We ran r2SCAN+D4 on scandium oxyiodide [P4/nmm] and found that its electron effective mass for density of states calculations is 5.62 m₀, its minimum interband spacing to the next-higher band over near-edge electron states is 0.00 eV, its m*$_{e}$ along the lightest axis is 1.95 m₀, its heaviest principal electron mass is 2.90 m₀, its interband spacing to the next-higher band at the electron band edge is 0.11 eV and its hole density-of-states effective mass is 3.82 m₀.